r2SCAN meta-GGA predicts that a (20$\bar{1}$)-oriented surface of monoclinic MnPt$_{2}$Se$_{6}$ (C2/m) has a VBM depth below vacuum of 5.68 eV.

r2SCAN meta-GGA predicts that a (10$\bar{1}$0)-oriented surface of trigonal Mg$_{6}$SSe$_{5}$ (P31m) has a VBM depth below vacuum of 6.63 eV.

r2SCAN meta-GGA predicts that the (10-10) surface of Zn4InGaO7 (P63/mmc) has a VBM depth below vacuum of 5.58 eV.

r2SCAN+rVV10 predicts that a (101)-oriented surface of orthorhombic CaO$_{6}$SrTi$_{2}$ (Cmcm) has a VBM depth below vacuum of 6.65 eV.

r2SCAN+rVV10 gives a (110)-oriented surface of cubic Ba$_{2}$MoO$_{6}$Zn (Fm$\bar{3}$m) a VBM depth below vacuum of 5.68 eV.

r2SCAN meta-GGA predicts that a (111)-oriented surface of monoclinic BiO$_{3}$Sc (C2/c) has a VBM depth below vacuum of 5.51 eV.

r2SCAN meta-GGA gives the (111) surface of CaNbO4 (P21/c) a VBM depth below vacuum of 5.80 eV.

r2SCAN+rVV10 predicts that the (100) surface of tetragonal TlInTe2 (I4/mcm) has a VBM depth below vacuum of 5.52 eV.

r2SCAN meta-GGA gives a (100)-oriented surface of orthorhombic O$_{7}$Sn$_{2}$Sr$_{3}$ (Cmcm) a VBM depth below vacuum of 4.50 eV.

r2SCAN meta-GGA gives a (010)-oriented surface of monoclinic GeMg$_{3}$N$_{4}$Sr (Cm) a VBM depth below vacuum of 3.85 eV.

r2SCAN meta-GGA predicts that a (10$\bar{1}$0)-oriented surface of hexagonal AuLuO$_{2}$ (P6$_{3}$/mmc) has a VBM depth below vacuum of 5.49 eV.

r2SCAN meta-GGA predicts that a (100)-oriented surface of orthorhombic Ag$_{7}$Br$_{3}$Te$_{2}$ (Cmc2$_{1}$) has a VBM depth below vacuum of 6.11 eV.

r2SCAN meta-GGA predicts that a (0001)-oriented surface of ilmenite-type MnO$_{3}$Ti has a VBM depth below vacuum of 4.19 eV.

r2SCAN meta-GGA gives a (001)-oriented surface of monoclinic Ba$_{2}$ClP$_{7}$ (P2$_{1}$/m) a VBM depth below vacuum of 4.63 eV.

r2SCAN+rVV10 gives a (001)-oriented surface of orthorhombic AsGaSe (Pnma) a VBM depth below vacuum of 5.46 eV.

r2SCAN meta-GGA predicts that a (100)-oriented surface of tetragonal BaCu$_{2}$O$_{2}$ (I4$_{1}$/amd) has a VBM depth below vacuum of 3.42 eV.

r2SCAN+rVV10 predicts that a (10$\bar{1}$4)-oriented surface of rhombohedral As$_{3}$NaZn$_{4}$ (R$\bar{3}$m) has a VBM depth below vacuum of 4.05 eV.

r2SCAN meta-GGA predicts that a (010)-oriented surface of orthorhombic CsHg$_{2}$S$_{4}$Tl (I222) has a VBM depth below vacuum of 6.16 eV.

r2SCAN meta-GGA predicts that a (100)-oriented surface of orthorhombic BaMgO$_{5}$Y$_{2}$ (Pnma) has a VBM depth below vacuum of 4.76 eV.

r2SCAN+rVV10 predicts that a (100)-oriented surface of tetragonal Se$_{4}$SnTeTl$_{2}$ (I4/mcm) has a VBM depth below vacuum of 5.15 eV.

r2SCAN meta-GGA predicts that a (110)-oriented surface of triclinic Hf$_{3}$O$_{8}$Sn (P$\bar{1}$) has a VBM depth below vacuum of 6.92 eV.

r2SCAN+rVV10 gives a (01$\bar{1}$2)-oriented surface of rhombohedral O$_{15}$Sr$_{5}$Ti$_{4}$Zr (R$\bar{3}$m) a VBM depth below vacuum of 5.95 eV.

r2SCAN meta-GGA predicts that a (010)-oriented surface of orthorhombic Ca$_{3}$In$_{2}$O$_{6}$ (Pbam) has a VBM depth below vacuum of 5.85 eV.

r2SCAN meta-GGA predicts that a (100)-oriented surface of tetragonal Ba$_{2}$CaO$_{6}$W (I4/m) has a VBM depth below vacuum of 5.33 eV.

r2SCAN+rVV10 gives a (0001)-oriented surface of trigonal Ho$_{2}$I$_{2}$Sn (P$\bar{3}$m1) (remark: 4f levels left out) a VBM depth below vacuum of 4.19 eV.

r2SCAN meta-GGA gives a (111)-oriented surface of monoclinic Ca$_{2}$O$_{8}$Ru$_{3}$ (C2/m) a VBM depth below vacuum of 5.14 eV.

r2SCAN meta-GGA predicts that a (011)-oriented surface of monoclinic O$_{4}$SeSr (P2$_{1}$/c) has a VBM depth below vacuum of 7.60 eV.

r2SCAN+rVV10 predicts that a (100)-oriented surface of orthorhombic Cd$_{2}$Se$_{3}$Zn (Imm2) has a VBM depth below vacuum of 5.94 eV.

r2SCAN+rVV10 gives a (100)-oriented surface of tetragonal BeHg$_{4}$S$_{5}$ (I$\bar{4}$) a VBM depth below vacuum of 5.80 eV.

r2SCAN meta-GGA predicts that a (100)-oriented surface of olivine-type Mg$_{2}$Se$_{4}$Si has a VBM depth below vacuum of 6.31 eV.

r2SCAN meta-GGA gives a (010)-oriented surface of monoclinic Ag$_{2}$In$_{2}$S$_{5}$Zn (Cm) a VBM depth below vacuum of 5.63 eV.

r2SCAN+rVV10 predicts that a (10$\bar{2}$)-oriented surface of monoclinic InO$_{9}$Ta$_{3}$ (P2$_{1}$/m) has a VBM depth below vacuum of 7.34 eV.